First-principles data

FePd3Cu [Cmcm], (100) surface, 3.9 Å film; r²SCAN+rVV10 (remark: doubtful); spin polarization ratio near the Fermi energy -57.44 %
α-silver gallium oxide [R-3m], Sb_Ag center, 1 in every 7 substituted; r²SCAN; total spin moment per cell 1.996 μB; highest spin moment of any atom 0.443 μB